Crystal & Functional & Remark & 0 K thermochemical limit for the reaction [eV] \\
\hline
gas-phase ion-pair formation e⁻ + AlMe2(OEt) → AlMe2⁺ + OEt⁻ + e⁻ & B2GP-PLYP-D3(BJ)//ωB97X-D3(BJ) & not checked against measurements & 9.50 \\
gas-phase dissociative electron attachment e⁻ + In(NEtMe)3 → In(NEtMe)2⁻ + NEtMe & r²SCAN-D4//ωB97X-D3(BJ) & not checked against measurements & 0.08 \\